First-principles data

At the r²SCAN+rVV10 level, Ag2InSbS4 in Pmn21 shows an elastic constant C44 of 5.8 GPa, an elastic constant C55 of 14.6 GPa and an elastic constant C66 of 16.4 GPa. At the r²SCAN level, GdRh5 in No. 191 shows an elastic constant C11 of 291 GPa, an elastic constant C12 of 143 GPa, an elastic constant C13 of 130 GPa, an elastic constant C33 of 385 GPa and an elastic constant C44 of 75.6 GPa. According to r²SCAN, Sc5AgZn4 in No. 123 has an elastic constant C11 of 122 GPa, an elastic constant C12 of 63.4 GPa, an elastic constant C13 of 65.5 GPa, an elastic constant C33 of 120 GPa, an elastic constant C44 of 68.8 GPa and an elastic constant C66 of 69.2 GPa. According to r²SCAN, NiH in Fm-3m has an elastic constant C11 of 297 GPa, an elastic constant C12 of 179 GPa and an elastic constant C44 of 84.5 GPa. According to r²SCAN+rVV10, Cd4Te3S in Pmn21 has an elastic constant C44 of 11.6 GPa, an elastic constant C55 of 11.7 GPa and an elastic constant C66 of 12.9 GPa. According to r²SCAN, CaCu5Si2 in No. 71 has an elastic constant C11 of 152 GPa, an elastic constant C12 of 60.4 GPa, an elastic constant C13 of 74.0 GPa, an elastic constant C22 of 215 GPa, an elastic constant C23 of 54.6 GPa and an elastic constant C33 of 181 GPa. At the r²SCAN level, ZnHfTeO6 in No. 163 shows an elastic constant C11 of 278 GPa, an elastic constant C12 of 154 GPa, an elastic constant C13 of 72.0 GPa, an elastic constant C33 of 162 GPa, an elastic constant C44 of 37.1 GPa and an elastic constant C15 of -19.2 GPa. At the r²SCAN+rVV10 level, Au3In2Bi2 in No. 12 shows an elastic constant C44 of 22.8 GPa, an elastic constant C55 of 8.5 GPa, an elastic constant C66 of 24.6 GPa, an elastic constant C15 of 7.4 GPa, an elastic constant C25 of -4.4 GPa and an elastic constant C35 of 3.8 GPa. At the r²SCAN+rVV10 level, Y8Ge3Se3S in R-3m shows an elastic constant C11 of 136 GPa, an elastic constant C12 of 37.5 GPa, an elastic constant C13 of 48.7 GPa, an elastic constant C33 of 113 GPa, an elastic constant C44 of 62.5 GPa and an elastic constant C14 of -18.0 GPa. At the r²SCAN+rVV10 level, C16H8Ag2F6N2O4 in No. 15 shows an elastic constant C11 of 37.3 GPa, an elastic constant C12 of 15.5 GPa, an elastic constant C13 of 15.9 GPa, an elastic constant C22 of 21.5 GPa, an elastic constant C23 of 15.4 GPa and an elastic constant C33 of 20.0 GPa. At the r²SCAN+rVV10 level, VSe4 in No. 15 shows an elastic constant C44 of 5.6 GPa, an elastic constant C55 of 21.6 GPa, an elastic constant C66 of 7.4 GPa, an elastic constant C15 of 25.4 GPa, an elastic constant C25 of 0.1 GPa and an elastic constant C35 of 5.6 GPa. According to r²SCAN, PdPtCuAl in No. 216 (remark: elastically unstable) has an elastic constant C11 of 153 GPa, an elastic constant C12 of 216 GPa and an elastic constant C44 of 99.7 GPa. At the r²SCAN level, Ir2B3 in No. 194 shows an elastic constant C11 of 370 GPa, an elastic constant C12 of 237 GPa, an elastic constant C13 of 198 GPa, an elastic constant C33 of 816 GPa and an elastic constant C44 of 124 GPa. At the r²SCAN level, SiO2 in C222 shows an elastic constant C44 of 10.2 GPa, an elastic constant C55 of 44.3 GPa and an elastic constant C66 of 17.6 GPa. According to r²SCAN+rVV10, La2SnBi6 in C2/m has an elastic constant C44 of 39.8 GPa, an elastic constant C55 of 20.0 GPa, an elastic constant C66 of 19.2 GPa, an elastic constant C15 of 5.1 GPa, an elastic constant C25 of -4.6 GPa and an elastic constant C35 of 7.5 GPa. At the r²SCAN level, LiCaAlF6 in P-31c shows an elastic constant C11 of 124 GPa, an elastic constant C12 of 45.9 GPa, an elastic constant C13 of 54.8 GPa, an elastic constant C33 of 112 GPa, an elastic constant C44 of 53.7 GPa and an elastic constant C15 of 19.9 GPa.